DFT results

formula  symmetry  system  functional  remark  result
an O vacancy near the interface of amorphous La2O3 on amorphous SiO2  -  0.5 Å into the amorphous La2O3 from interface 1, total charge +2, reaction: H in the O vacancy + H on a nearby anion → the vacancy + H2  hybrid DFT (HSE06)  one path at one site in one model; the end is hardly a minimum; more than one step, with one saddle converged; not checked against measurements  back-reaction barrier, E_b,rev 0.01 eV
hydroxylated (0001) surface of wurtzite ZnO with 5.6 bridging OH groups per nm²  -  Zn atom (in C2H5Zn; bonded to C, and to 2 O of the surface) of the adsorbed product of the step O-H* + ZnEt2 → O-ZnEt* + C2H6, θ = 0.92 nm⁻²  HSE06 ΔSCF on r²SCAN+rVV10 geometries  not checked against measurements; the slab has an unscreened polarization field; the product may have lower forms  core-level Zn 2p3/2 binding-energy shift (relative to Zn bonded to 2 C in gaseous ZnEt2) -3.54 eV
O vacancy with two H inside, in amorphous InZnO (cation ratio In:Zn = 1:2)  -  -  DFT (r2SCAN)  a learned potential made the glass; not checked against measurements; the RPA puts such levels lower in energy  standard deviation among sites of the thermodynamic charge transition level (+2/0) 0.16 eV; standard deviation over sites of the transition level ε(+2/0), including any exothermic hop at each charge 0.17 eV
amorphous HfO2 surface with OH at an areal density of 6.7 nm⁻²  -  N atom (in C8H25N4Sn; bonded to 2 C and Sn; accepting an H bond from O) of reacted Sn(NMe2)4 (turned into C8H25N4Sn (with H from the slab, on Hf and O)), θ = 0.84 nm⁻²  r²SCAN ΔSCF on r²SCAN+rVV10 geometries  not checked against measurements; one small patch, and a learned potential made the glass; other products may be lower  N 1s CLS w.r.t. N coordinated to 2 C and 1 Sn in a free Sn(NMe2)4 molecule -0.56 eV; initial-state contribution to the N 1s core-level shift relative to N bonded to 2 C and Sn in gas-phase Sn(NMe2)4 0.42 eV; final-state (screening) part of the N 1s shift (relative to N bonded to 2 C and Sn in gaseous Sn(NMe2)4) -0.98 eV
a-InGaZnO (In:Ga:Zn = 1:3:2)  -  Ga atom (bonded to 4 O; 2.38 Å from the defect) at interstitial H (charge -1; as a hydroxyl; nearest metals Ga at 2.4 Å, Ga at 2.4 Å, In at 2.6 Å, In at 2.6 Å and Ga at 3.0 Å)  DFT (r2SCAN)  not checked against measurements; a learned potential made the glass; it may ionize in a larger cell; metals trap two of the electrons, and in HSE06 such forms are almost never as stable as charge +1; without the cell's charged background, about 0.2 eV higher per unit of positive charge; with the core hole its sign may differ  initial-state gallium 1s core-electron binding energy minus its mean value in the film without defects -0.09 eV; Ga 1s binding energy shift in the initial-state approximation, relative to the same atom without the defect -0.02 eV
ruthenium aluminide  Pm-3m  substitutional Fe on the Ru sublattice at an anti-phase boundary on (112), R = 1/2[11-1], after in-plane sliding away from the ideal structure  RPBE on r²SCAN geometries  not checked against measurements  segregation energy at the site closest to the fault plane (negative = bound) -0.251 eV
the gas-phase dissociative ionization e⁻ + C2H3F → CH2=CF + H⁺ + 2 e⁻  -  parent molecule: fluoroethylene  ωB97M-V//ωB97X-D3(BJ)  -  thermochemical threshold at 0 K 18.25 eV
bare W(110)  -  reaction [C2H3O2]* + WCl5 → Cl* + [C2H3O2]WCl4* at a full inhibitor layer of acetic acid (bound by AcOH → C2H3O2* + ½ H2; 7.4 per nm²), 1.48 nm² cell  r²SCAN+rVV10  not checked against measurements; from a constrained structure, not a true saddle  E_TS relative to the separated reactants 2.67 eV
reaction Co(iPr-dad)2(g) + 1/3 Si3H8(g) → CoSi(s) + 2 CH3CH(CH3)NCCHNC(CH3)CH3(g) + 10/3 H2(g)  -  iPr-dad: 1,4-diisopropyl-1,4-diazabutadiene  r²SCAN+rVV10//rev-vdW-DF2  this method missed its lab check, putting depositions too far uphill  ZPE-uncorrected reaction energy (electronic energies only) 3.06 eV; Gibbs free energy of reaction at 200 °C and 1 bar partial pressure of each gas -0.38 eV; Gibbs free energy of reaction at 300 °C and 1 bar partial pressure of each gas -0.98 eV; Gibbs free energy of reaction at 400 °C and 1 bar partial pressure of each gas -1.58 eV
N/Mo(110) with 7.2 N atoms nm⁻² adsorbed on the originally clean surface  -  0.84 nm² surface cell  RPBE//r²SCAN+rVV10  r2SCAN+rVV10 missed its lab check on level shifts  work function Φ 4.91 eV; work-function difference, modified minus unmodified surface 0.53 eV
loss of NH2⁺ from gaseous ZnH(NH2)⁺ to leave neutral ZnH  -  -  ωB97M-V//ωB97X-D3(BJ)  not checked against measurements  dissociation energy (T = 0 K) 5.78 eV
GaF3(01-12) at its fivefold site  -  reaction Ga(py)* + pyridine(g) → Ga(py)2* (py = pyridine) at a top Ga atom (originally bonded to 5 F), 2.01 nm² cell  r²SCAN+rVV10  not checked against measurements; a state may be metastable  reaction energy for uptake of the ligand 0.23 eV
α-cristobalite SiO2(101) at a surface fluorine density of 4.9 nm⁻²  -  ligand transfer F* + Zn(CH3)2 → CH3* + ZnF(CH3), which hands CH3 to a top Si atom (originally bonded to 3 O and 1 F), 1.63 nm² surface cell  ωB97M-V//r²SCAN+rVV10  r2SCAN+rVV10 missed its lab check on barriers  reaction barrier with respect to the adsorbed reactant 1.27 eV; transition state energy with respect to the separated reactants 0.91 eV; reverse activation barrier relative to the adsorbed products 1.16 eV; overall barrier including desorption (largest rise from any state to a later one) 1.27 eV
a-InZnO (In:Zn = 1:3)  -  Zn atom (neighbours O at 1.96, 1.96, 2.14, 2.25 and 2.45 Å; H at 2.00 Å; nearest metal Zn at 2.74 Å; 2.0 Å from the defect) at interstitial H (charge 0; as H on metal; nearest metals Zn at 1.7 Å, Zn at 2.0 Å, Zn at 2.2 Å, Zn at 2.7 Å and Zn at 2.8 Å)  HSE06 on r²SCAN geometries  a learned potential made the glass; the structure isn't a minimum in HSE06; this form is never the stable one in HSE06  N_s↑ − N_s↓ in the atom's PAW sphere -0.006 electrons; p contribution to the atom's net spin in its projector augmented-wave (PAW) sphere -0.001 electrons; d contribution to the atomic spin moment inside the PAW sphere 0.014 electrons
amorphous InGaZnO4 (cooled at 270 K/ps)  -  O atom (bonded to 2 Ga and 1 Zn; 3.53 Å from the defect) at an O vacancy (charge 0; the missing O was bonded to 1 In and 3 Zn; nearest metals In at 1.4 Å, Zn at 1.7 Å, Zn at 2.1 Å, Zn at 2.4 Å and Ga at 3.7 Å)  HSE06 on r²SCAN geometries  such values missed their lab check; a learned potential made the glass  nuclear quadrupole coupling constant C_Q of ¹⁷O 5.80 MHz
gaseous SnH3(iPr)  -  -  PBE0-D3(BJ)  -  dipole moment μ 1.02 D; E(HOMO) -7.46 eV; calculated HOMO-LUMO energy gap 7.19 eV; zero-point vibrational energy (ZPVE) 296.5 kJ mol⁻¹; S°(298 K) 353 J/(mol K); harmonic wavenumber of the strongest infrared band 1921 1/cm
S at the symmetric (11-21)[1-100] tilt GB in Ru (hcp)  -  substitutional solute on the Ru site, 1.19 atoms nm⁻²  PBEsol + Landauer transport  the same calculation in r2SCAN missed its lab check on pure metals' clean boundaries; may not be converged  increase in resistance-area product over the clean boundary 0.127 fΩ m²; Sharvin-corrected specific resistance 0.524 fΩ m²; mean electron reflectance 45.0 %; Landauer–Büttiker conductance per unit area 0.8584 ×10¹⁵ S/m²
nitrogen substituting for oxygen in amorphous indium gallium zinc oxide (In:Ga:Zn = 2:2:1)  -  mean value over the sites  hybrid DFT (HSE06)  a learned potential made the glass; not checked against measurements, and a related check on crystals missed; a single hole may be bound too weakly  trap depth E_c − E_t (0/+1) 0.95 eV; trap depth E_c − E_t (-1/0) 0.77 eV; trap level E_t − E_v (0/+1) 1.56 eV; trap level E_t − E_v (-1/0) 1.73 eV
ditantalum nitride  P-3m1  aluminum atoms randomly occupying tantalum lattice sites, 12.1 defects per 100 lattice sites, i.e. 18% of the Ta sublattice  DFT (PBEsol)  -  typical Al–Al nearest-neighbor distance 2.88 Å; typical separation of Al from its nearest N neighbour 2.10 Å; typical separation of Al from its nearest Ta neighbour 2.82 Å; typical N–N nearest-neighbor distance 2.90 Å; typical separation of N from its nearest Ta neighbour 2.14 Å; typical Ta–Ta nearest-neighbor distance 2.91 Å
gas-phase silylation Ir(C2H4)2Cp + SiH4 → Ir(C2H4)2(SiH3) + CpH  -  -  transition-state theory with Eckart tunneling on PBE0-D3(BJ)//ωB97X-D3(BJ)  not checked against measurements  log₁₀ of the rate coefficient in cm³ molecule⁻¹ s⁻¹ at 100 °C in the high-pressure limit -28.3; log₁₀ of the rate coefficient in cm³ molecule⁻¹ s⁻¹ at 200 °C in the high-pressure limit -25.1; log₁₀ of the rate coefficient in cm³ molecule⁻¹ s⁻¹ at 300 °C in the high-pressure limit -23.0; log₁₀ of the rate coefficient in cm³ molecule⁻¹ s⁻¹ at 400 °C in the high-pressure limit -21.6
gaseous ZrFCl2⁺  -  singlet, cation of: dichlorofluorozirconium  ωB97X-D3(BJ)  -  Zr–F separation 1.840 Å; zirconium–chlorine distance (centre to ligand) 2.251 Å; ∠Cl–Zr–Cl 111 °; Cl-Zr-F bond angle 111 °
a-Si3N4 slab terminated by NH2 (4.3 nm⁻²) and NH (4.3 nm⁻²)  -  tricarbonyl(trimethylenemethane)ruthenium adsorbed on a full inhibitor layer of CF3COOH (bound by CF3COOH + NH2* → C2O2F3* + NH3; 3.4 per nm²), less one molecule per cell,, 10 Pa gas pressure, 1.16 nm² cell  transition-state theory on optB88-vdW//r²SCAN+rVV10  not checked against measurements; one patch of a glass that a learned potential made; the slab has a lower form; with estimated vibrations  log₁₀ of the equilibrium fractional surface coverage of the undissociated molecule at 250 °C, reactions excluded -5.6
InAl7N8  Cm  Ca incorporated on the In sublattice (CaIn), chemically ordered alloy, elemental reservoirs (Δμ_i = 0 for all species)  r²SCAN with HSE06 band edges  not checked against measurements  formation energy (E_F = E_g/2) 0.09 eV; favoured charge state with the Fermi energy at the middle of the band gap -1 e
B- and P-doped silica glass with B:P:Si = 3:2:14 (simulated as Si28B6P4O75)  -  reaction B-O + H2O → B-OH + H-O of one molecule with one B-O bond, one site selected for a low-lying product, d(B–O) = 1.36 Å, ∠B–O–Si = 149°, attacked B with 3 O neighbors, leaving O with 1 B and 1 Si  r²SCAN on r²SCAN+rVV10 geometries  barely checked against measurements; the glass is a bond-switching model; probably about 0.2 eV too low, to judge by coupled cluster on molecules  barrier height ΔE‡ relative to the infinitely separated molecule and glass 0.84 eV; ΔE‡ relative to the molecule's lowest minimum beside the bond 1.25 eV
the gas-phase dissociative electron attachment e⁻ + IrH(CO)3 → Ir(CO)3 + H⁻  -  -  r²SCAN-D4//ωB97X-D3(BJ)  not checked against measurements  thermochemical threshold at 0 K 2.57 eV
SiH2I2 + SiH4 → SiH3SiHI2 + H2 (silylation, gas phase)  -  -  transition-state theory with Eckart tunneling on PBE0-D3(BJ)//ωB97X-D3(BJ)  not checked against measurements  log₁₀ of the rate coefficient in cm³ molecule⁻¹ s⁻¹ at 100 °C in the high-pressure limit -46.1; log₁₀ of the rate coefficient in cm³ molecule⁻¹ s⁻¹ at 200 °C in the high-pressure limit -39.2; log₁₀ of the rate coefficient in cm³ molecule⁻¹ s⁻¹ at 300 °C in the high-pressure limit -34.6; log₁₀ of the rate coefficient in cm³ molecule⁻¹ s⁻¹ at 400 °C in the high-pressure limit -31.3
the reaction AlCl* + H* → Al* + HCl* on Al-terminated θ-CuAl2(001)  -  -  rev-vdW-DF2  this method missed its lab check; only an estimate, as no saddle converged; the top lies below the separated reactants or products  activation barrier with respect to the separately adsorbed reactants 1.20 eV
LiAl (amorphous)  -  quenched from the melt, no thermal motion  r²SCAN + Kubo-Greenwood on PBEsol geometries  this method missed its lab check on glasses; a learned potential made the glass  zero-temperature resistivity 153 uOhm cm
substitution step from [TeO(OH)5]⁻ to [TeO(H3SiO4)(OH)4]⁻ in water (H4SiO4 consumed, H2O released)  -  ligand, in any protonation state: silicate  PBE0-D3(BJ)/SMD//B3LYP-D4 with 12 explicit outer waters  not checked against measurements, and ωB97M-V/SMD's mean absolute error on binding constants is 1.8 log units  log K value for the reaction at 25 °C -3.0
second intermediate in the aqueous cleavage of the Y-O bond of Y(OH)2(H2O)-OY(OH)2(H2O) (a cluster model of Y2O3) by H2O2 (keeping its O-O bond)  -  3 further explicit waters, etchant at 1 mol/L, a path on which the metal first binds the new group; at this point: with the bond whole and a new group other than water on the metal  ωB97M-V/SMD//B3LYP-D4  -  Wiberg bond order between the central Y and the leaving O 0.49; IAO charge on the central Y atom 1.50 e; IAO charge q(O) of the leaving atom -0.83 e
cyclo[C(CHC)CHCHCHCH]* on Ir(111)  -  -  r²SCAN+rVV10//rev-vdW-DF2  the same calculation in rev-vdW-DF2 missed its lab check  formation energy relative to CH4(g) and H2(g) 6.76 eV
hafnium mononitride  Fm-3m  Li impurity, element-rich limits at μ_i = μ_i(pure element) or where a vacancy formation energy reaches zero, other compounds neglected  DFT (r2SCAN)  not checked against measurements  equilibrium interstitial diffusion activation energy Q in the Hf-rich limit, measured from its lowest-energy site 6.58 eV; equilibrium interstitial diffusion activation energy Q in the N-rich limit, measured from its lowest-energy site 7.46 eV